Calculated properties

- CdHg2S3 (Cm): Stillinger-Weber (force field) softest optical mode frequency at q = 0 (negative if unstable) 65.02 cm^-1
- NiCo$_3$Si$_8$ (I4/mmm, #139), uniaxially strained by -0.75% along [110]: PET-OMat-S (machine-learned potential) volume per atom 12.8 Å3/atom
- MoTi2Al6 (C222): PET-OMat-S (machine-learned potential) ΔE$_f$ -0.18 eV/atom
- Si$_3$CGe$_2$ (P3m1, #156): revPBE DOS within ~0.2 eV of E$_F$ 0.126 states/eV per atom
- ordered Sn$_{0.2}$Si$_{0.8}$C (P3m1, #156): HSE06@PBE calculated VBM–CBM gap 1.72 eV
- Al4As3Sb (Amm2), on the lattice of Ga4As3Sb: HSEsol calculated E$_g$ (direct) 1.433 eV
- ordered As$_2$S$_{1.5}$Te$_{1.5}$ (R3m, #160): r2SCAN+rVV10 hole effective mass (harmonic mean over directions) 0.185 m0
- ordered ZnS$_{0.4}$Se$_{0.6}$ (I$\bar{4}$m2, #119), (100) biaxial strain, ε = +1.5%: PET-OMAD-S (machine-learned potential) E$_{strain}$ 3.714 meV per atom, average in-plane stress (tensile positive) 1.863 GPa
- Sb$_3$AsSe$_3$ (R3m, #160): GW (G0W0@PBE) calculated E$_g$ (direct) 1.745 eV
- ordered Sc$_{0.5}$In$_{0.25}$Al$_{0.25}$N (Pmmm, #47), (001) biaxial strain, ε = -1.5%: PBE volume per atom 10.9 Å3/atom
- ordered Mg$_{0.5}$Zn$_{0.5}$O (Pmn2$_1$, #31), biaxially strained by +1% in the (001) plane, cell otherwise fixed: PBEsol static k value 7.6
- zinc-blende Si$_{0.5}$Ge$_{0.5}$ (F$\bar{4}$3m, #216), (110) biaxial strain, ε = -1.6%: PET-MAD-S 1.6 (machine-learned potential) softest optical mode frequency at q = 0 (negative if unstable) 416.3 cm^-1
- Co$_3$Ru$_3$MoTi (P4mm, #99), at 6 gigapascals: r2SCAN DOS within ~0.2 eV of E$_F$ 1.058 states/eV per atom
- GeMo2SnTe6 (R3), -1% biaxial strain in the (0001) plane: LDA DOS within ~0.2 eV of E$_F$ 1.328 states/eV per atom, largest on-site spin moment 0.000 μB
- CoRh (P3m1, #156): PET-OMat-S (machine-learned potential) (remark: not the ground state) ΔE$_f$ 0.06 eV/atom
- Hg$_3$Zn$_3$S$_3$TeSe$_2$ (P31m, #157): PET-OMAD-S (machine-learned potential) softest optical mode frequency at q = 0 (negative if unstable) 32.49 cm^-1